{"compound": "delafossite AgCoO2", "space_group": "R-3m", "system": "(01-18) surface, no spin", "method": "r2SCAN+rVV10", "E_surf [J m-2]": 1.9}
{"compound": "PbOF", "space_group": "C2/c, No. 15", "system": "(100) face, another cut", "method": "optB86b-vdW", "E_surf [J m-2]": 0.7}
{"compound": "intermetallic Nb₅Ga₄", "space_group": "P6₃/mcm, No. 193", "system": "(10-11) face", "method": "r²SCAN", "E_surf [J m-2]": 2.2}
{"compound": "La3Ga", "space_group": "Pm-3m", "system": "(110) surface", "method": "GGA-PBE", "E_surf [J m-2]": 0.8}
{"compound": "lithium rhodium antimonide (LiRhSb)", "space_group": "P4/nmm, No. 129", "system": "(001) face", "method": "r2SCAN+rVV10", "E_surf [J m-2]": 0.5}
{"compound": "Pt2Be", "space_group": "Fm-3m", "system": "(111) surface", "method": "GGA-PBE", "E_surf [J m-2]": 1.9}
{"compound": "copper hafnium chloride (Cu₂HfCl₆)", "space_group": "P-3, No. 147", "system": "(01-11) face", "method": "rev-vdW-DF2", "E_surf [J m-2]": 0.2}
{"compound": "scandium niobium nitride (ScNbN₂)", "space_group": "P6₃/mmc, No. 194", "system": "(10-13) face", "method": "GGA-PBE", "E_surf [J m-2]": 2.5}
{"compound": "lanthanum platinum boride (LaPt₃B)", "space_group": "Pm-3m, No. 221", "system": "(211) face", "method": "r2SCAN+rVV10", "remark": "perhaps lowered by a distortion", "E_surf [J m-2]": 1.0}
{"compound": "bismuth thorium nitride (BiTh₂N₂)", "space_group": "I4/mmm, No. 139", "system": "(105) face", "method": "GGA-PBE", "E_surf [J m-2]": 0.9}
{"compound": "intermetallic Mg₂In", "space_group": "P-62m, No. 189", "system": "(10-10) face", "method": "r²SCAN", "E_surf [J m-2]": 0.7}
{"compound": "LaRhSi2", "space_group": "Cmcm", "system": "(110) surface", "method": "r2SCAN+rVV10", "E_surf [J m-2]": 1.6}
{"compound": "ThTe2", "space_group": "P63/m", "system": "(11-20) surface", "method": "r2SCAN+rVV10", "E_surf [J m-2]": 0.5}
{"compound": "Ni₃B₁₂S₈", "space_group": "R-3m, No. 166", "system": "(11-23) face, no spin", "method": "r²SCAN", "remark": "may be polar", "E_surf [J m-2]": 1.0}
{"compound": "La2PtIn", "space_group": "Fm-3m", "system": "(110) surface", "method": "GGA-PBE", "E_surf [J m-2]": 0.4}
{"compound": "lanthanum magnesium silicide (LaMgSi)", "space_group": "Pnma, No. 62", "system": "(100) face", "method": "r²SCAN", "E_surf [J m-2]": 1.1}
{"compound": "intermetallic AcPt", "space_group": "Pm-3m, No. 221", "system": "(110) face", "method": "GGA-PBE", "E_surf [J m-2]": 0.7}
{"compound": "intermetallic ZrCuAu₂", "space_group": "Fm-3m, No. 225", "system": "(331) face", "method": "r²SCAN", "E_surf [J m-2]": 1.4}
{"compound": "CuS", "space_group": "P63mc", "system": "(10-13) surface", "method": "r²SCAN", "E_surf [J m-2]": 0.6}
{"compound": "intermetallic Li₂AcRh₃", "space_group": "P6/mmm, No. 191", "system": "(0001) face, another cut", "method": "r²SCAN", "E_surf [J m-2]": 1.6}
{"compound": "silver mercury antimonide (Ag₁₀HgSb)", "space_group": "C2, No. 5", "system": "(001) face", "method": "GGA-PBEsol", "E_surf [J m-2]": 0.2}
{"compound": "CuAl2-type dimolybdenum boride", "system": "(001) face", "method": "GGA-PBE", "E_surf [J m-2]": 2.9}
{"compound": "potassium yttrium thorium arsenide (KYTh₃As₅)", "space_group": "R3m, No. 160", "system": "(0001) face, another cut", "method": "r²SCAN", "E_surf [J m-2]": 0.7}
{"compound": "cubic BZO", "space_group": "Pm-3m, No. 221", "system": "(110) face", "method": "r2SCAN+rVV10", "E_surf [J m-2]": 1.6}
{"compound": "cesium rhodium germanide (CsRh₂Ge₂)", "space_group": "I4/mmm, No. 139", "system": "(001) face, another cut", "method": "r²SCAN", "E_surf [J m-2]": 0.5}
{"compound": "strontium ruthenium germanide (SrRu₂Ge₂)", "space_group": "I4/mmm, No. 139", "system": "(001) face, another cut", "method": "GGA-PBE", "E_surf [J m-2]": 1.0}
{"compound": "LiMgTa4O12", "space_group": "Cmmm", "system": "(021) surface", "method": "r²SCAN", "E_surf [J m-2]": 1.3}
{"compound": "Th₂Ge₂Sb", "space_group": "I4/mmm, No. 139", "system": "(001) face", "method": "r2SCAN+rVV10", "E_surf [J m-2]": 0.7}
{"compound": "lithium yttrium silicide (LiYSi)", "space_group": "P-62m, No. 189", "system": "(21-31) face", "method": "r2SCAN+rVV10", "E_surf [J m-2]": 1.4}
{"compound": "intermetallic KAcPb₂", "space_group": "Fm-3m, No. 225", "system": "(331) face", "method": "r2SCAN+rVV10", "E_surf [J m-2]": 0.5}
{"compound": "intermetallic Ca₂NiCu", "space_group": "Fm-3m, No. 225", "system": "(111) face, no spin", "method": "r²SCAN", "E_surf [J m-2]": 0.5}
{"compound": "potassium palladium antimonide (K₂Pd₃Sb)", "space_group": "R-3m, No. 166", "system": "(10-11) face, another cut", "method": "r²SCAN", "E_surf [J m-2]": 0.6}